First-principles data

crystal	symmetry	case	theory	remark	result
Zr3Y4O12	P-1	F atom occupying an O lattice site, 2i site at (0.31, 0.07, 0.94)	r2SCAN with HSE06 band edges	-	emission FWHM at room temperature for hole capture in charge state 0 0.65 eV
UV3O10	P-1	(001) surface, ending in O over O, from the bulk band edges	r2SCAN+U	-	electron affinity χ 6.73 eV
P-copper(I) tetrathiomolybdate	-	Ta atom occupying a Mo lattice site, growth conditions most conducive to defect formation	r2SCAN+rVV10 with HSE06 band edges	-	ΔEf(q = 0) with the Fermi energy at the VBM 0.45 eV; ΔEf(q = -1) with the Fermi energy at the VBM 1.20 eV
GaAlP2	I-42d	interstitial P	r2SCAN with HSE06 band edges	further charges may be stable	emission FWHM at room temperature for hole capture in charge state -1 0.28 eV